With MACE-MPA-0 (machine-learned potential), we obtain for Zn2SSe(11-20) [P3m1] (9.6 Å film) a surface energy γ of 0.32 J m-2. Calculations on a 2D form of Hf3ZrSe8 [P2/m] (1 layer) with PBE+D3(BJ) yield a cleaving energy of 0.44 J m-2. With revPBE+D3(BJ), we obtain for the (110) surface of AuIn [P4/mmm] (7.8 Å film) (remark: doubtful: it includes the strain energy of another functional's geometry) a surface energy γ of 0.95 J m-2. Calculations on the (001) surface of ThGe2 [Cmcm] (7.9 Å film) with DFT (r2SCAN) yield a surface energy γ of 0.98 J m-2. With PBE0, we obtain for InGa2AlSb4 [Pmm2] a theoretical largest gap near EF of 1.533 eV and a theoretical electronic gap between occupied and empty levels of 1.533 eV. Calculations on Zn2SiO4-II(110) (12.4 Å film) with DFT (PBE) yield a theoretical smallest valence-to-conduction band gap at the same k-point of 2.301 eV. As measured, bulk Zn2SiO4 (willemite, R-3) has a band gap of 5.4 eV. With DFT (r2SCAN), we obtain for a neutral H interstitial in rutile GeO2 (24-atom cell, O-rich) a defect formation energy of 2.38 eV. With optB86b-vdW, we obtain for GaAlPAs [R3m] a theoretical largest gap near EF of 1.204 eV and a theoretical electronic gap between occupied and empty levels of 1.204 eV. With DFT (PBEsol), we obtain for NaCl-type YSb(001) (15.3 Å film) a density of states N(E) averaged over approximately EF ± 0.2 eV of 0.131 states/eV per atom. With DFT (PBE), we obtain for Al3AsSb2(11-20) [P3m1] (10.6 Å film) an ionization potential of 4.79 eV. With DFT (PBE), we obtain for wurtzite ZnTe(10-10) (15.1 Å film) an E_vac − E_CBM of 3.70 eV. As measured, ZnTe (zincblende, F-43m) has an electron affinity of 3.53 eV (300 K). With rev-vdW-DF2, we obtain for a sheet of GeSb2Se2Te2 [R3m] (2 layers) (remark: doubtful) an ionization potential of 5.77 eV. Calculations on MgCdCo4O8 [F-43m] with PET-OMat-S (machine-learned potential) yield a K0 of 185 GPa. Calculations on a neutral Ru vacancy in RuNiGe4 [R-3m] (24-atom cell) with vdW-DF-C09 yield a density of states N(E) averaged over approximately EF ± 0.4 eV of 0.475 states/eV per atom. Calculations on Ba2Fe4P3Br3 [Amm2] with DFT-LDA yield a density of states N(E) averaged over approximately EF ± 0.4 eV of 0.728 states/eV per atom, a near-EF spin polarization of -28.78 % and a max. atomic spin moment ms of 2.188 Bohr magnetons. With DFT (r2SCAN), we obtain for a neutral O vacancy (site 2 of 3) in MgTaNbO6 [P42nm] (36-atom cell) an avg. 1NN radial relaxation around the defect (+ outward, − inward) of 0.150 Å and a largest displacement of a host atom of 0.183 Å. With SevenNet-0 (machine-learned potential), we obtain for the (0001) surface of 4H-Ag [P63/mmc] (7.2 Å film) a surface energy γ of 0.74 J m-2. In experiments on Ag (Fm-3m), the mean surface energy is 1.14 J/m² (crystal-vapour). Calculations on the (100) surface of FePCl [Pmn21] (5.0 Å film) with DFT (PBE) (remark: doubtful) yield a vacuum work function of 5.19 eV. With DFT (PBEsol), we obtain for TiSiO4 [Cmmm] (remark: without LO-TO splitting) a top zone-centre optical mode of 849 cm-1. Calculations on F substituting for O (next to 1 Ti) in Ba2ZrTiO6 [P4mm] (1 in 24) with DFT (PBE) (remark: doubtful) yield a total spin magnetic moment of the cell of 0.000 Bohr magnetons and a max. atomic spin moment ms of 0.000 Bohr magnetons. Calculations on a (001)-cut slab of AuCu5 (about 13 Å thick ({111} on the underlying cubic axes), with Ni for the outermost Cu) with DFT (PBE) yield a total magnetic moment per atom of 0.18 μ_B/atom. Calculations on Y3ErNi4Sb4 [P-43m] with DFT (r2SCAN) yield a max. atomic spin moment ms of 2.893 Bohr magnetons. With DFT (PBEsol), we obtain for a 2D form of SiP an E_vac − E_CBM of 3.86 eV. Calculations on Hf5N5SO [Cm] with DFT (r2SCAN) yield a density of states N(E) averaged over approximately EF ± 0.4 eV of 0.100 states/eV per atom and an enthalpy of mixing ΔH_mix from the C2/m end members Hf5N5O2 and Hf5N5S2 of 46.11 meV per atom.